r²SCAN run on GeSi7C8 (space group Pm), on the lattice of SnSi7C8 (remark: without LO-TO splitting) finished: top optical phonon = 872 cm⁻¹
GGA-PBE run on Sn2Ge3C3 (space group P3m1) finished: volume = 17.4 Å³ per atom
PET-OMat-S (machine-learned potential) run on intermetallic Fe2MnPd2Ni3 (space group #25) (remark: not the ground state) finished: energy of formation = -0.06 eV per atom
optB88-vdW run on Ga1 Sb1 Se2 Te1 (space group #160) finished: volume = 27.8 Å³ per atom
GGA-PBEsol run on cesium palladium iodide (Cs2PdI6) (space group #139), +1% biaxial strain in the (001) plane finished: strain normal to the (001) plane = -0.205 %
PBEsol+U run on hafnium zirconium titanium oxide (HfZrTi2O8) (space group #82) finished: calculated band gap = 3.57 eV
r²SCAN run on Al1 B1 Sb2 (space group #156) finished: volume = 23.7 Å³ per atom
MACE-MPA-0 (machine-learned potential) run on BST50 (space group #107) finished: volume = 12.9 Å³ per atom